Computed values

hexagonal delafossite CuScO2, (21-30) face by r²SCAN+U+rVV10 → surface formation energy 1.30 J m-2
CsCl-type HfPd, (210) face by r2SCAN → surface formation energy 1.85 J m-2
ErPt2Si (Pnma), (101) face by r2SCAN → surface formation energy 1.51 J m-2
BiTe2 (C2/m), (311) face by r²SCAN+rVV10 → surface formation energy 0.38 J m-2